Crystal  Space group  Functional  Remark  Formation energy [eV per atom]
Pd3AgCu2Au2  R3m, #160  HSE06  doubtful: it includes the strain energy of another functional's geometry  -0.1
cubic perovskite GeTiO3  -  HSE06  -  -2.0
TiPt4S4Se6  P3m1  rev-vdW-DF2  -  -0.6
B2 TiIr  -  RPA@PBEsol  doubtful: it includes the strain energy of another functional's geometry  -0.8
Ti4C3As  R-3m, #166  r2SCAN  -  -1.0
Hg3STe2  P3m1, #156  r2SCAN  -  -0.2
RuSn2  Fm-3m, #225  HSE06  -  -0.1
Ga6N3As2Sb  Cm, #8  r2SCAN  -  -0.2
VMoB2  Amm2  r2SCAN  -  -0.7
LiLa2AgO2S2  P-4m2  HSE06  -  -2.4
PbH3Br  Cmc21, #36  rVV10  -  0.1
Ir2PbB2  I4/mmm  PBEsol  -  0.0
Ge6O  P-31m, #162  r2SCAN  -  0.4
MnRu3Al2  P4/mmm, #123  SevenNet-l3i5 (machine-learned potential)  not the ground state  -0.5
ScZrN  P-6m2, #187  PBEsol  -  -1.4
BaPbSeTe  R3m, #160  HSE06  -  -1.3
LaZrNO2  Imma, #74  MACE-MPA-0+D3(BJ) (machine-learned potential)  -  -2.9
HfZrPtS6  Cm, #8  rVV10  -  -1.2
SrEuAg4Sn4  P4mm, #99  SevenNet-l3i5 (machine-learned potential)  -  -0.4
AgAuNiSb  P3m1  rev-vdW-DF2  -  0.2
Ti3CoPd2Ge3  Amm2, #38  r²SCAN+rVV10  doubtful: it includes the strain energy of another functional's geometry  -0.7
MgAuP  P63/mmc, #194  SCAN  -  -0.4
Al2SnN  P63/mmc, #194  RPA@r²SCAN  -  -0.2
FeCoZn  P63/mmc, #194  PET-OMat-S (machine-learned potential)  -  0.1